[r²SCAN+D3(BJ)] AgAuBr3Cl (Cc, no. 9): mean Cl NN distance = 2.333 Å, mean Br NN distance = 2.451 Å
[r2SCAN] Rb2MgI3Cl (Immm): mean Cl NN distance = 2.498 Å
[rVV10] PtCl3I (C2/m): mean Cl NN distance = 2.405 Å
[r2SCAN] Fr2NaGaCl3F3 (Fmm2, no. 42): mean Cl NN distance = 2.438 Å
[rVV10] Hg3Sb2BrCl (P1, no. 1): mean Cl NN distance = 2.492 Å
[r2SCAN] Cs2ZnCl3F2 (Amm2, no. 38): mean Cl NN distance = 2.385 Å